reaction Ru(dmpd)2* → Ru(CH3C(CH)CHC(CH2)CH3)(dmpd)* + H* on Ru(0001) precovered with 10.1 H per nm², 1.59 nm² cell, dmpd: 2,4-dimethylpentadienyl by harmonic transition-state theory on RPBE//rev-vdW-DF2 (remark: the search may have missed a lower arrangement of the layer; may be too fast, as any rise to the separated fragments isn't counted; the reactant is unbound in this method, so this means little) => log10(kf/s⁻¹) at 200 °C 9.5, log10(kf/s⁻¹) at 300 °C 10.2, log10(kf/s⁻¹) at 400 °C 10.7
a Ge vacancy near the interface of Al2O3 on Ge(001), 0.6 Å into the Ge from interface 1, the upper (001) face of Ge against Al2O3, at a site bonded to 2 Ge + 2 O, Fermi level at the VBM of Ge, against Ge by r²SCAN (remark: one site in one model; includes a wider rearrangement of the stack; the carrier is trapped on other atoms nearby; its rebonding leaves an atom further out short of a bond; not converged with the cell's size; not checked against measurements) => ΔEf, charge state -1 1.61 eV
inward diffusion of N at the Al-terminated NiAl(100) surface, the most weakly bound atom of an adsorbed layer of 4.5 N atoms/nm² (3 per cell), with the others left on the surface, from its most stable site on the surface to that up to 2.15 Å deep by rev-vdW-DF2 (remark: not checked against measurements) => overall classical barrier height (ZPE excluded) 1.71 eV, ZPE-corrected barrier minus uncorrected barrier -0.01 eV, kinetic prefactor (300 °C) 5.6e+12 s⁻¹
clean α-Fe2O3(01-12), reaction Fe* + SiF4(g) → [1 Si in Fe's place, with 1 F adsorbed]* + FeF3(g) at a top Fe atom (originally bonded to 5 O), lateral cell area of 1.35 nm² by rev-vdW-DF2//r2SCAN+rVV10 (remark: not checked against measurements; a state may be metastable) => ΔE_conv 2.62 eV
beta-Si3N4 (P63/m), Hf on Si's site next to Mg on Si's site, net spin 0 μB at charge 0 and 1 μB at charge -1 by HISS (remark: a lower electronic state was found; such values missed their lab check) => vertical photoluminescence energy for electron capture at charge 0 1.52 eV, vertical valence-band-to-defect transition energy, initial charge 0 5.10 eV
amorphous 2:1:1 indium-gallium-zinc oxide, In atom (with a share of the trapped electrons; neighbours O at 2.11, 2.16, 2.27 and 2.48 Å; nearest metal In at 2.82 Å; 3.01 Å from the defect) at an O vacancy (charge 0; the missing O was bonded to 2 In, 1 Ga and 1 Zn; nearest metals Ga at 2.2 Å, Zn at 2.2 Å, In at 2.3 Å, In at 2.6 Å and In at 3.0 Å) by LAK ΔSCF on r2SCAN geometries (remark: not checked against measurements; a learned potential made the glass; includes a lasting rearrangement of the glass) => ΔEB(In 3d) with respect to the pristine-film In average -0.50 eV
As on Ga's site near the interface of pseudomorphic In0.5Ga0.5As on InP(001), 8.1 Å into the In0.5Ga0.5As from interface 1, at a site bonded to 4 As, Fermi level at the VBM of In0.5Ga0.5As, against grey As and α-Ga by r²SCAN (remark: one site in one model; not checked against measurements) => ΔEf, charge state +2 1.99 eV, ΔEf, charge state +1 1.93 eV, ΔEf, charge state 0 2.16 eV
amorphous In-Ga-O with In:Ga = 2:1, O atom (bonded to 3 In; 1.86 Å from the defect) at interstitial H (charge +1; as a hydroxyl; nearest metals Ga at 2.5 Å, In at 2.7 Å, In at 2.8 Å, Ga at 3.1 Å and In at 3.1 Å) by LAK on r2SCAN geometries (remark: such values missed their lab check; a learned potential made the glass; includes a lasting rearrangement of the glass) => nuclear quadrupole coupling constant C_Q of ¹⁷O 2.57 MHz
O2(ad) on a Rh(211) slab preloaded with 1.7 acac ligands per nm², 1.78 nm² cell, acac: acetylacetonate by optB88-vdW//rev-vdW-DF2 (remark: the same calculation in rev-vdW-DF2 missed its lab check on clean surfaces; an adsorbed state may be short-lived) => adsorption energy E_ads (negative = bound) -2.30 eV
metal-insulator-metal stack (amorphous Al2O3, TaN(001) electrodes), O atom (bonded to 2 Al at 1.80 to 1.95 Å and 1 Ta at 2.12 Å; 1.9 Å into the amorphous Al2O3 from the electrode's outer plane) in a stack by PBEsol ΔSCF on r2SCAN geometries (remark: atoms' shifts narrowly missed their lab check; one small model of the interface; the stack has a lower, rebuilt form; the shift's zero is unsure by a few tenths of an eV) => O 1s core-level shift with respect to the mean binding energy in a-Al2O3 3–5.5 Å from the metal -1.02 eV, initial-state contribution to the O 1s core-level shift relative to the mean line in the amorphous Al2O3 at 3 to 5.5 Å from the metal -0.30 eV, final-state term of ΔEB(O 1s) relative to the mean line 3–5.5 Å from the metal in a-Al2O3 -0.72 eV
α-quartz SiO2(0001) with 9.7 geminal silanols per nm², band of the antisymmetric deformation of CH3 bonded to Si (6 modes per cell) at the reacting site after the step O-H* + SiMe3(NMe2) → O-SiMe3* + HNMe2, 1.4 nm² cell by GGA-PBEsol (remark: such values missed their lab check in r2SCAN+rVV10; the product may have lower forms) => harmonic vibrational frequency (intensity-weighted average) 1391 1/cm
(Sr, Si) co-doped layered hexagonal AlN with 12.5% Sr and 12.5% Si on the cation sites, layers held flat, fully relaxed Al36Sr6Si6N48 supercell, one special quasi-random structure by HSE06 on r2SCAN+rVV10 geometries (remark: not checked against measurements) => relative energy (wurtzite phase = 0) 344.1 meV per formula unit
gas-phase dissociative electron attachment e⁻ + Hf(vinyl)(NMe2)3 → Hf(vinyl)(NMe2)2 + NMe2⁻ by B2GP-PLYP-D3(BJ)//ωB97X-D3(BJ) (remark: not checked against measurements) => thermochemical threshold at 0 K 3.81 eV
aqueous Si–N bond cleavage in SiF3-NHSiF3 (Si3N4 cluster model) by H2O with the assistance of H3PO4, 3 extra explicit H2O, [etchant] = 1 M, associative pathway by LC-ωPBE-D3(BJ)/SMD//B3LYP-D4 (remark: this method missed its lab check; ωB97M-V's Si-N barriers are far below those from measured etch rates) => Δ‡G at 25 °C (greatest increase from the reactants or any preceding local minimum) 44.4 kJ mol⁻¹, log10(k_Eyring/s⁻¹) per bond at 25 °C with 1 mol/L etchant 5.0
amorphous 1:2:1 indium-gallium-zinc oxide, Zn atom (neighbours O at 1.85, 1.90 and 2.00 Å; nearest metal Zn at 2.82 Å; 2.08 Å from the defect) at an O vacancy (charge +2; the missing O was bonded to 2 Ga and 1 Zn; nearest metals Zn at 2.1 Å, Ga at 2.3 Å, Ga at 2.9 Å, Ga at 3.0 Å and Zn at 3.7 Å) by HSE06 on r2SCAN geometries (remark: such values missed their lab check; a learned potential made the glass; the sign means little, as η is near 1) => ⁶⁷Zn NQCC (C_Q) 44.1 MHz, η (EFG) 0.93
hydroxylated monoclinic ZrO2(-111), with 4.5 bridging OH per nm², surface Zr atom (bonded to 6 O, and to N of the adsorbate; 1.3 Å below the adsorbate-free surface's top heavy atom) beside intact adsorbed benzotriazole, coverage 0.75 per nm² by HSE06 ΔSCF on r2SCAN+rVV10 geometries (remark: its lab check passed, but had no case like this; at best metastable, as a reacted form is lower; a bond of the surface opens; less sure for a transition metal in a compound) => ΔEB(Zr 3d5/2) relative to the substrate line 0.26 eV
reaction of aqueous HF plus H3O⁺ that breaks the Ge–N bond in a GeF3-NHGe(OH)3 cluster representing the oxidized surface of germanium nitride, 3 extra explicit H2O, [preassociated etchant] = 1 M, associative mechanism by LC-ωPBE-D3(BJ)/SMD//B3LYP-D4 (remark: this method missed its lab check; in ωB97M-V/SMD it lies below a neighboring minimum, so is no barrier from that side) => G_rel of the 1st TS (forming Ge–O bond, 25 °C, zero at separated reactants) 28.6 kJ mol⁻¹
amorphous Ga-Zn-O with Ga:Zn = 1:1, O atom (bonded to 2 Ga and 1 Zn; 2.98 Å from the defect) at interstitial H (charge -1; as a hydroxyl; nearest metals Zn at 2.2 Å, Ga at 2.5 Å, Zn at 2.5 Å, Zn at 2.7 Å and Ga at 3.0 Å) by r²SCAN (remark: not checked against measurements; a learned potential made the glass; metals trap two of the electrons; without the cell's charged background, about 0.2 eV higher per unit of positive charge; with the core hole its sign may differ) => initial-state chemical shift of the O 1s binding energy from its mean in the defect-free film -0.14 eV, O 1s BE shift (initial state only, same atom, defective minus pristine) -0.12 eV
amorphous In-Ga-O with In:Ga = 1:2, O atom (bonded to 1 In and 2 Ga; 3.69 Å from the defect) at an O vacancy holding two H (charge +2; as one H on metal and a hydroxyl; the missing O was bonded to 2 In and 1 Ga; nearest metals Ga at 1.9 Å, In at 2.3 Å, In at 2.4 Å, In at 3.4 Å and Ga at 3.5 Å) by HSE06 on r2SCAN geometries (remark: such values missed their lab check; a learned potential made the glass; includes a lasting rearrangement of the glass) => nuclear quadrupole coupling constant C_Q of ¹⁷O 6.07 MHz
(Zn, Si) co-doped layered hexagonal GaN with 8.33% Zn and 8.33% Si on the cation sites, layers held flat, film constrained in plane to the (0001) net of the wurtzite phase, equibiaxial strain -2%, alloy modeled by one Ga40Zn4Si4N48 SQS by r2SCAN+rVV10 => effective coordination number of nitrogen 3.1, d_mean(N), bond length 1.824 Å
aqueous conversion of [Ce(C8H4O4)(H2O)8]⁺ (tricapped trigonal prismatic, doublet, ligand bound by 1 carboxyl O) to [Ce(C8H4O4)(H2O)6]⁺ (square antiprismatic, doublet, ligand bound by 2 carboxyl O), balanced by liquid water; ligand, in any protonation state: phthalate by PBE0-D3(BJ)/SMD//B3LYP-D4 with no outer waters (remark: not checked against measurements) => ΔG° at 25 °C -16.7 kJ mol⁻¹
SiO2 on Si0.5Ge0.5(001) strained to Si, Si dangling bond (backed by two Si and one Ge, a centre of the Pb family) near the interface, 0.9 Å into the Si0.5Ge0.5 from interface 1, total charge 0, reaction: Si• + HCl → Si-Cl + H by LC-ωPBE (remark: one path at one site in one model; a route with other bond changes is lower; the released atom ends up bonded, not free; not checked against measurements) => ΔETS vs. DB⁰ + HCl(g) 1.38 eV
dimerized Ge(100)-(2×1) slab with one Ge–SH and one Ge–H bond per dimer (all Ge–SH on the same side of the row), band of the Ge-S stretch of SH bonded to Ge (mixed with the Ge-S stretch of S bonded to Ge and Si; 2 modes per cell) at the reacting site after the step S-H* + SiMe3(NMe2) → S-SiMe3* + HNMe2, lateral cell size 1.3 nm² by rev-vdW-DF2 (remark: not checked against measurements; the product may have lower forms) => infrared band strength per cell for out-of-plane polarisation 8.8 km/mol
vanadium nitride V2N (P-31m, No. 162), vacancy-assisted Ge migration, replacing vanadium, with a vanadium-site vacancy as its partner by optB86b-vdW on r2SCAN geometries (remark: the same calculation in r2SCAN missed its lab check) => Ea for diffusion at constant cv 2.19 eV
θ-Al2O3, Hf interstitial defect (Hf_i), at the global minimum of its migration energy profile by GGA-PBEsol (remark: depends on the cell's size; a rival form or path lies close; not checked against measurements) => lowest eigenvalue of the elastic dipole tensor in charge state +2, with the Fermi level at the VBM (positive for lattice expansion) 23.6 eV, intermediate principal component of the defect elastic dipole in charge state +2, Fermi energy at the valence-band maximum, positive for a defect that expands the host 31.2 eV, largest principal elastic dipole component, q = +2, Fermi level referenced to and set at the VBM (positive sign for lattice dilation) 43.9 eV
R-type MoSi2N4 bilayer with AbBcBbA BcCaCcB stacking, -4% in-plane biaxial strain, sites labeled bottom to top, uppercase for anions and lowercase for cations by LDA (remark: not checked against measurements) => vertical separation between the closest atomic planes of neighboring layers 3.014 Å, potential step ΔV (upper minus lower vacuum) 79.9 mV, wavenumber of the rigid-layer shear mode 14.0 1/cm, layer-breathing mode (LBM) frequency for rigid layers 26.5 1/cm, atom-averaged electrostatic potential of the upper layer minus that of the lower layer 77.7 mV
HfSiO4 (I4_1/amd, No. 141), P-Si pair (PSi–SiHf), charge 0, spin 1/2, about C1 symmetry, nucleus: Hf with 8 O at 2.11 to 2.26 Å, 6.21 Å from the atom with the most spin by HSE (remark: the isotropic part lacks core polarization) => A_iso(¹⁷⁷Hf) 2.30 MHz, ¹⁷⁷Hf dipolar HFC A_dip (A∥ = A_iso + 2A_dip) 0.12 MHz
adsorbate-free Al (111) facet, N atom (in N2, which has no bond to the surface; bonded to N; one of 2 alike) of reacted N2O (split into N2 (with no bond to the surface) and O (on Al)), adsorbed at a surface density of 0.91 × 10¹⁴ per cm² by RPBE ΔSCF on r2SCAN+rVV10 geometries (remark: not checked against measurements; other products may be lower; a charge-transfer final state, so the main line may lie higher) => N 1s XPS BE shift (ref. N bonded to N in N2O gas, adsorbate-free surface WF added) -3.95 eV
gallium arsenide GaAs (F-43m, No. 216), N_As at the Ga-core Lomer edge dislocation, Burgers vector 1/2⟨110⟩, line along ⟨110⟩, glide plane (001), core structure: 5/7 ring, one defect per 16.0 Å of line by r²SCAN (remark: this method missed its lab check in Si; the clean dislocation would itself be charged; the crystal between the cell's cores is strongly sheared) => defect–dislocation interaction energy at defect charge q = 0, with attraction counted as positive 1.12 eV
Si(100)-(2×1) with the dangling bond of every dimer atom saturated by one F, I atom (bonded to Si of the surface) of reacted SiH2I2 (split into FH2ISi (with F from the slab, with no bond to the surface) and I (on Si)), adsorbed at a surface density of 0.85 × 10¹⁴ per cm² by r2SCAN ΔSCF on r2SCAN+rVV10 geometries (remark: its lab check passed, but had no case like this; other products may be lower) => I 3d5/2 binding energy (referenced to the vacuum level of the adsorbate-free surface, calibrated to one measured line) 625.74 eV
interstitial O atom near the interface of Al2SiO5 with GaN(0001), 0.0 Å into the amorphous Al2SiO5 from interface 2, the N face, (000-1), of GaN against Al2SiO5, bonded to 1 Al + 3 Ga at charge +2, bonded to 1 Ga + 2 Si at charge -2 by TASK (remark: one site in one model; includes a wider rearrangement of the stack; the defect moves or rebonds away from this site; its depth differs with its charge; the same calculation in HSE06 missed its lab check) => (+2/0) charge transition level above the VBM of GaN 1.10 eV
one Sr adatom on free-standing monolayer 1H-MoS2 with a 21.8° pentagon-heptagon tilt boundary containing S-S bonds, adsorbed state, 120-atom supercell of the sheet by r2SCAN+rVV10 (remark: the cell has a second, opposite boundary; the spin state depends on the k-mesh) => absolute HOMO level on the vacuum scale, atom side -4.77 eV, lowest unoccupied eigenvalue aligned to the electrostatic vacuum potential on the atom's side -4.71 eV